We ran RPBE on Cd3CoS4 (Amm2) and found that its largest spin moment on one atom is 2.292 μB.
When a PbSnTe$_{2}$(11$\bar{2}$0) slab (R$\bar{3}$m, no. 166) (9.2 Å film) is calculated with PBE, the surface energy is 0.20 J/m2.
When Ge$_{2}$NiPd (P2$_{1}$/m, no. 11) is calculated with PBE, the density of states within about 0.2 eV of the Fermi level is 0.351 states/eV per atom.
We ran r2SCAN on a Pt2Mo-type Ni$_{2}$V(001) slab (Immm, no. 71) (15.0 Å film) and found that its work function is 4.94 eV.
When BaCd$_{2}$Na$_{4}$Sb$_{4}$Sr (Pm, no. 6) is calculated with r2SCAN, the shear modulus (Hill average) is 15.31 GPa, the Young's modulus (Hill average) is 39.38 GPa, the highest zone-centre vibration of the computed cell is 189.0 cm⁻¹, the energy of mixing from Na2SrCdSb2 and Na2BaCdSb2 in the Pmc21 structure is 1.696 meV/atom, the Poisson's ratio (Hill average) is 0.286 and the longitudinal speed of sound in a polycrystal is 3.311 km/s.
We ran PBE on a GeO$_{4}$Si(110) slab (C222$_{1}$, no. 20) (5.1 Å film) and found that its mean distance to the nearest neighbour is 1.679 Å, its distance between the film's outermost nuclei is 2.413 Å and its shortest distance between two atoms is 1.644 Å.
We ran PET-OMat-S (machine-learned potential) on an Al$_{2}$As$_{2}$InP(100) slab (Imm2, no. 44) (6.1 Å film) and found that its surface energy is 0.69 J/m2.
We ran r2SCAN on a 2D sheet of Br$_{2}$Mg and found that its mean distance to the nearest neighbour is 2.617 Å, its height between the outermost atoms is 3.827 Å, its lattice constant a is 3.839 Å, its lattice constant b is 6.566 Å and its mean distance from Br to its 2 nearest neighbours is 2.665 Å.
We ran r2SCAN on HfO$_{10}$ScY$_{3}$Zr (Cm, no. 8) and found that its volume is 15.0 Å³/atom.
When an Al$_{2}$InP$_{3}$(11$\bar{2}$0) slab (P3m1, no. 156) (5.9 Å film) is calculated with PET-OMat-S (machine-learned potential), the surface energy is 0.78 J/m2.
When an AlAs$_{6}$In$_{5}$(010) slab (Cm, no. 8) (19.1 Å film) is calculated with PBEsol, the surface energy is 0.55 J/m2.
We ran rev-vdW-DF2 on a (010)-oriented film of GeO$_{4}$Pb (about 10 Å thick ({110} on the underlying tetragonal axes), with Se for the outermost O) (remark: doubtful: the cell isn't fully relaxed) and found that its work function is 5.81 eV.
When the (10-10) surface of BiPd (P63/mmc) (14.7 Å film) is calculated with PBE, the calculated band gap is 0.00 eV. In experiments on bulk BiPd (orthorhombic, Cmc21), the band gap is 0 eV (a metal, no gap).
When BaSrHfZrO6 (P2/m) is calculated with PBE, the hole mass (harmonic mean over directions) is 1.280 m_e.
We ran r2SCAN+rVV10 on orthorhombic GePd and found that its calculated band gap is 0.00 eV.
We ran r2SCAN on a lithium atom occupying a magnesium lattice site (site 2 of 2) in Mg$_{2}$S$_{5}$Zn$_{3}$ (R3m, no. 160) (1 in 8) and found that its substitution energy is 2.21 eV.